Computed values

When gaseous CoCp(CO)(CNMe) (name: carbonyl(cyclopentadienyl)(methyl isocyanide)cobalt) is calculated with G0W0@ωB97X-D3(BJ)//ωB97X-D3(BJ) (remark: not checked against measurements), the EB of occupied level 1 (numbered from the HOMO, degenerate levels grouped) is 6.4 eV, the EB of occupied level 2 (numbered from the HOMO, degenerate levels grouped) is 6.7 eV, the EB of occupied level 3 (numbered from the HOMO, degenerate levels grouped) is 7.3 eV, the EB of occupied level 4 (numbered from the HOMO, degenerate levels grouped) is 8.4 eV, the EB of occupied level 5 (numbered from the HOMO, degenerate levels grouped) is 9.0 eV and the EB of occupied level 6 (numbered from the HOMO, degenerate levels grouped) is 9.0 eV.